DFT results

hexagonal Li2Se3Zr (P63/mcm) / PBE / net magnetization 0.00 μB/atom
KCu2Te2 (P63/mmc) / r2SCAN / mean atomic volume 26.4 A^3/atom